Q: What does r2SCAN meta-GGA give for an H atom (neighbours Zn at 1.60 Å (which has 3 O), Zn at 1.92 Å (3 O); nearest O at 2.51 and 2.68 Å) at an O vacancy holding one H (charge -1; as H on metal; the missing O was bonded to 1 Ga and 3 Zn; nearest metals Ga at 1.5 Å, Zn at 1.7 Å, Zn at 1.8 Å, Zn at 2.0 Å and Ga at 3.3 Å) in amorphous Ga-Zn oxide (Ga:Zn = 1:1) (remark: such values missed their lab check, which had only other elements; a learned potential made the glass; metals trap two of the electrons, and in HSE06 such forms are almost never as stable as charge +1)?
A: The ²H quadrupole coupling constant C_Q is 0.049 MHz and the η (EFG) is 0.49.

Task: estimate the r2SCAN meta-GGA result for P-doped wurtzite Al0.75Sc0.25N (8.33% anion substitution) (cell and ions relaxed to zero stress, one Al36Sc12P4N44 SQS cell, single ferroelectric domain) (remark: not checked against measurements).
Answer: elastic modulus C11 309 GPa, elastic modulus C12 145 GPa, elastic modulus C13 109 GPa, elastic modulus C33 249 GPa and elastic modulus C44 97 GPa

Task: estimate the LAK on r2SCAN geometries result for a Ga atom (bonded to 4 O at 1.79 to 1.90 Å) in a-InGaZnO4 at a low density of 5.53 g/cm³ (sample 8, generated by quenching, no defect introduced) (remark: such values missed their lab check; a learned potential made the glass).
Answer: ⁷¹Ga C_Q -15.5 MHz

Q: What does r2SCAN-D4//ωB97X-D3(BJ) give for gaseous TiH2Cl⁻ (triplet, anion of: chlorodihydridotitanium) (remark: the singlet is spin-contaminated, so the true gap is probably about twice this)?
A: The S–T gap E_singlet − E_triplet (without ZPVE) is 0.28 eV.

Q: What does TASK on r2SCAN geometries give for Si-substituted InP (F-43m, 3.12% Si occupancy on the P site, 6.1×10²⁰ cm⁻³) (periodic doping, neutral charge state, lattice vectors held at pristine r2SCAN+rVV10 values, SOC off) (remark: the same calculation in HSE06 missed its lab check)?
A: The calculated E_g(charged) − E_g(neutral) for the undoped host with as many holes in jellium is 0.015 eV, the optical band gap widening (undoped host, same hole concentration, jellium background) is 0.343 eV, the optical effective mass of the undoped host with the same number of holes in a jellium background is 0.500 mₑ and the unscreened ħω_p (undoped host, same hole concentration in jellium) is 1.30 eV.

Task: estimate the PBEsol ΔSCF on r2SCAN+rVV10 geometries result for a C atom (in C11H13Hf; bonded to 2 C and Hf, and to 2 Mo of the surface) of reacted HfCp2Me2 (split into C11H13Hf (on Mo) and CH3 (on Mo)) on bare (110)-oriented molybdenum surface (coverage = 0.89/nm2) (remark: not checked against measurements; other products may be lower).
Answer: core-level C 1s binding-energy shift (relative to C bonded to H, 2 C and Hf in gaseous HfCp2Me2, after adding the adsorbate-free surface's work function) -1.10 eV

Q: What does rev-vdW-DF2 on r2SCAN+rVV10 geometries give for one CO2 molecule in porous carbon-doped oxide (SiCOH) with a methyl-to-silicon ratio of 2:3 (Si27C18O45H54 supercell) (lowest-energy solute site in one amorphous cell, centred 2.99 Å from the nearest atom of the solute-free host, minimum solute–host separation r(O–H) = 2.53 Å) (remark: not checked against measurements; the glass is a bond-switching model)?
A: The dissolution energy (referenced to the free gas, negative if favorable) is -0.41 eV.

Task: estimate the rev-vdW-DF2 result for the band of the symmetric C-H stretch of CH3 bonded to C (3 modes per cell) at the reacting site after the step Si-H* + Hf(NEtMe)4 → Si-Hf(NEtMe)3* + HNEtMe on Si(111) with each topmost Si atom capped by a single H (1.2 nm² surface cell) (remark: the product may have lower forms).
Answer: harmonic vibrational frequency (intensity-weighted average) 2933 cm-1

Task: estimate the scalar-relativistic LDA result for an isolated P⁰–Sr⁰ atom pair (lowest-energy state found, zero impact parameter, as a function of c.m. collision energy) (remark: not checked against measurements).
Answer: closest-approach distance at 1000 eV 0.522 angstrom and closest-approach distance at 3000 eV 0.3453 angstrom

Task: estimate the ωB97M-V/SMD//B3LYP-D4 with no outer waters and a literature proton hydration energy result for the aqueous equilibrium C2H4O2 ⇌ C2H3O2⁻ + H⁺ (ligand, in any protonation state: acetate) (remark: this method missed its lab check; the method's mean absolute error on like measurements is 3.0 log units).
Answer: acid dissociation exponent at 25 °C 6.6 and Δ_rG° at 25 °C 37.9 kJ mol⁻¹

Task: estimate the DFT-LDA result for orthorhombic (oIII, Pca2_1) ZrO2 with 1.56% of its oxygen sites left vacant without charge compensation (Zr32O63 supercell, +2% biaxial strain in the (001) film plane, monodomain, long axis in direction 1 and fluorite-referenced polarization in direction 3) (remark: not checked against measurements).
Answer: e33 piezoelectric coefficient -2.54 C/m2, e31 piezoelectric coefficient -2.05 C/m2, e32 piezoelectric coefficient -1.90 C/m2, e15 piezoelectric coefficient -0.41 C/m2 and e24 piezoelectric coefficient 0.62 C/m2

Q: What does DFT (PBEsol) give for antipolar o-ZrO2 (Pbca) containing 6.25% Gd and 3.12% Ge on a cation basis plus compensating V_O on 1.56% of the O sublattice (fully relaxed Zr29Gd2GeO63 supercell, one special quasi-random structure) (remark: not checked against measurements)?
A: The relative energy with respect to the ferroelectric Pca2_1 phase is -5.5 meV per formula unit.

Q: What does scalar-relativistic PBE0 give for an isolated Co⁰–Br⁰ atom pair (lowest-energy state found, zero impact parameter, as a function of c.m. collision energy) (remark: not checked against measurements)?
A: The closest-approach distance at 1 eV is 1.679 angstrom, the closest-approach distance at 3 eV is 1.608 angstrom, the closest-approach distance at 10 eV is 1.455 angstrom, the closest-approach distance at 30 eV is 1.252 angstrom, the closest-approach distance at 100 eV is 1.005 angstrom and the closest-approach distance at 300 eV is 0.793 angstrom.

Task: estimate the r2SCAN molecular dynamics result for a primary knock-on carbon atom in silicon carbide in #186 (4H stacking, struck atom on one of the non-equivalent sites with 4 Si first neighbours, 0 K cell of 192 atoms, knock-on direction [0.59 -1 0.41 -0.04], tilted 34° from the vector to a bonded neighbour, C atom 3.0 Å ahead along the recoil line and 0.4 Å off it, individual trajectory with 29.7 eV initial kinetic energy).
Answer: recoil atom displacement after 2.58 fs 0.55 angstrom, recoil atom displacement after 3.63 fs 0.75 angstrom, recoil atom displacement after 4.73 fs 0.94 angstrom, recoil atom displacement after 7.24 fs 1.31 angstrom, recoil atom displacement after 10.75 fs 1.80 angstrom and recoil atom displacement after 16.13 fs 2.45 angstrom

Task: estimate the HSE06 on r2SCAN geometries result for an O atom (bonded to 2 In and 1 Ga; 3.96 Å from the defect) at an O vacancy (charge 0; the missing O was bonded to 1 In and 2 Ga; nearest metals Ga at 1.3 Å, Ga at 1.6 Å, In at 2.2 Å, In at 3.4 Å and Ga at 3.4 Å) in amorphous In-Ga-Zn-O (In:Ga:Zn = 1:4:1) (remark: such values missed their lab check; a learned potential made the glass).
Answer: ¹⁷O quadrupole coupling C_Q (eQV_zz/h) 4.86 MHz

Q: What does HSE06 on r2SCAN geometries give for the (111) ESF in indium phosphide in #216 (repeat distance 55 Å) (remark: a shift away from the gap comes only from the repetition)?
A: The calculated bandgap narrowing is -0.005 eV, the valence band maximum relative to that of the perfect crystal is 0.008 eV and the ΔE_c relative to the perfect crystal (positive = higher in energy) is 0.012 eV.

Q: What does RPBE at r2SCAN's lattice give for V_Ga–H_i in wurtzite gallium nitride in #186 (charge -2, Cs symmetry, local vibrational mode: the highest of 4, mainly a stretch of N-H)?
A: The ν_harm is 3181 cm-1.

Task: estimate the HSE06 hybrid DFT result for Al on In's site next to N on O's site in bixbyite In2O3 in Ia-3 (in its lowest form at each charge) (remark: the supercell may bias an open shell's anisotropy; not checked against measurements).
Answer: lower bound over defect orientations of the formation energy change per unit tensile biaxial strain in the (001) plane, defect charge 0 78 meV/%, largest (most positive or least negative) strain derivative of the formation energy among defect orientations, (001) biaxial tension, q = 0 128 meV/%, strain sensitivity of the defect formation energy under [110] uniaxial tensile stress, signed minimum over orientations (q = 0) 22 meV/% and rate of change of the formation energy with uniaxial-stress tensile strain along [110], q = 0, highest value over orientations 54 meV/%

Q: What does HSE06 hybrid DFT give for an O vacancy with added 2 H near the interface of amorphous SiO2 on amorphous InGaZnO4 (model 2) (5.7 Å into the amorphous SiO2 from interface 2) (remark: one site in one model; a metastable level; this method missed its lab check)?
A: The +2/0 CTL referenced to the VBM of amorphous InGaZnO4 is 1.49 eV.

Q: What does LDA on r2SCAN+rVV10 geometries give for a shorted capacitor of polar (Pca21) Hf0.5Zr0.5O2 (111) between Ru(0001) electrodes (6 cation planes thick, ordered alloy, hcp Ru strained to fit the film, abrupt single-domain model, polarization counted from cubic fluorite, with 1/2 F added for each outermost cation at its top interface, polarized toward the top interface) (remark: the same calculation in HSE06 missed its lab check)?
A: The electron barrier Φ_e at the interface with negative bound polarization charge is 1.56 eV, the electron Schottky barrier height with polarization pointing toward the interface is 1.78 eV, the hole barrier Φ_h at the interface with negative bound polarization charge is 2.46 eV and the hole Schottky barrier height with polarization pointing toward the interface is 2.24 eV.

Q: What does r2SCAN-D4//ωB97X-D3(BJ) give for gaseous GaCl2(SMe) (name: dichloro(methanethiolato)gallium) (remark: not checked against measurements)?
A: The IP_vert is 9.62 eV, the AIE is 9.26 eV, the vertical electron affinity is 0.17 eV, the electron affinity E(optimized neutral) − E(optimized anion) is 1.58 eV and the anion VDE is 2.71 eV.

Task: estimate the rev-vdW-DF2 with HSE06 band edges result for the point defect P_Ti in tetragonal perovskite barium titanate (μ_i = μ_i(pure element) for every species) (remark: the perfect host is probably unstable at 0 K; not checked against measurements).
Answer: energy of defect formation with the Fermi level at the gap centre 3.13 eV and stable charge state q at midgap E_F 1 e

Q: What does r2SCAN meta-GGA give for Tl-doped Ge (Fd-3m, 3.12 at.% substitutional Tl, 1.4×10²¹ cm⁻³) (periodic arrangement of neutral dopant atoms, undoped bulk r2SCAN cell dimensions, without spin-orbit coupling, E_CBM evaluated at L) (remark: the same calculation in HSE06 missed its lab check; the band edge that is followed isn't the host's outermost in this method)?
A: The calculated E_g(charged) − E_g(neutral) for the undoped host with as many holes in jellium is 0.015 eV.

Q: What does RPBE ΔSCF on r2SCAN+rVV10 geometries give for an F atom (in F5W; bonded to W; F-W 1.91 Å; one of 3 alike) of reacted WF6 (split into F5W (on Si) and F (on Si)) on bare NiSi(010), in the setting Pnma, whose b is the shortest axis (coverage 0.89 per nm²) (remark: its lab check passed, but had no case like this; the thin slab distorts; the surface is metastable, as it has a lower form; other products may be lower)?
A: The BE(F 1s) relative to the Fermi edge with single-line experimental calibration is 684.30 eV.

Q: What does RPBE//rev-vdW-DF2 give for the reaction WCl5* + Si* → WCl4* + SiCl* on W(110) (remark: this method puts whole depositions too far uphill)?
A: The reaction energy at infinite separation of the adsorbed species is -0.41 eV.

Task: estimate the DFT-LDA result for polar orthorhombic (Pca21) ZrO2 with Gd on 6.25% of the cation sites and compensating vacancies on 1.56% of the O sites ((001) film at 0% biaxial strain, one quasi-random Zr30Gd2O63 cell, lowest unconstrained path found for polarization reversal in 32 formula units) (remark: not checked against measurements).
Answer: switching barrier E_b 16.1 meV per formula unit

Task: estimate the HSE06 on r2SCAN+rVV10 geometries result for substitutional fluorine at the O site in the 180° polarization domain wall lying on (010) in Pca2_1 HfO2 (defect of charge +1 at the 3-coordinated O site (0.25, 0.75, 0.25) in paraelectric parent coordinates, one per 53 Å² of Pbca-like wall, tetragonal pattern inverted, polar layers unshifted, oxygen traversing the cation plane as the wall advances) (remark: not checked against measurements).
Answer: energy barrier for moving the defect-free domain wall over the same wall area 0.930 eV

Task: estimate the DLPNO-CCSD(T)/CBS//B3LYP-D4 plus ωB97M-V/SMD solvation with no outer waters and a literature proton hydration energy result for the deprotonation of [SnF2(H2O)] to [SnF2(OH)]⁻ and H⁺ in aqueous solution (remark: the same calculation in ωB97M-V/SMD missed its lab check; the method's mean absolute error on like measurements is 4.4 log units).
Answer: acid dissociation exponent at 25 °C 5.9

Q: What does r2SCAN meta-GGA give for H_i–H_i in theta-alumina (charge 0, Cs symmetry, atom: one of the defect's two H, with 1 H and 2 Al as neighbours)?
A: The highest single-atom vibrational wavenumber with all other atoms frozen is 3195 cm-1, the Einstein wavenumber along the intermediate principal axis (all other atoms fixed) is 1073 cm-1 and the Einstein wavenumber along the softest principal axis (all other atoms fixed) is 955 cm-1.

Q: What does r2SCAN+rVV10 give for a bilayer of WSSe (Se-W-S from the bottom) on WSSe (S-W-Se from the bottom) in AbA BcB stacking (sites lettered from the bottom, anions in capitals) (remark: not checked against measurements)?
A: The interlayer electron transfer (bottom to top) is 1.02 ×10¹² cm⁻².

Task: estimate the LAK on r2SCAN geometries result for a Ga atom (bonded to 4 O; 3.18 Å from the defect) at an O vacancy (charge 0; the missing O was bonded to 2 In and 1 Ga; nearest metals In at 1.6 Å, Ga at 1.9 Å, In at 2.0 Å, Ga at 3.2 Å and Ga at 3.2 Å) in amorphous In-Ga-Zn-O (In:Ga:Zn = 1:3:2) (remark: such values missed their lab check; a learned potential made the glass; the sign means little, as η is near 1).
Answer: ⁷¹Ga C_Q 14.3 MHz

Q: What does harmonic transition-state theory on rev-vdW-DF2 give for the reaction HCOO* → CO2* + H* on Ni(111) (remark: this method missed its lab check on barriers)?
A: The base-10 logarithm of the forward reaction rate constant in s⁻¹ at 200 °C is 4.2, the base-10 logarithm of the forward reaction rate constant in s⁻¹ at 300 °C is 5.8, the base-10 logarithm of the forward reaction rate constant in s⁻¹ at 400 °C is 6.9 and the log10(k_rev/s⁻¹) at 300 °C, per site at unit coverages is 4.0.